{"compound": "Ti2ZrSe5Te", "space_group": "P3m1", "system": "-3% biaxial strain in the (0001) plane", "method": "HSE06", "electronic density of states near the Fermi level (within about 0.2 eV) [states/eV per atom]": 0.146}
{"compound": "W3Pd2", "space_group": "I4/mmm, No. 139", "system": "+3% biaxial strain parallel to (110), zero out-of-plane strain", "method": "LDA", "electronic density of states near the Fermi level (within about 0.2 eV) [states/eV per atom]": 0.795}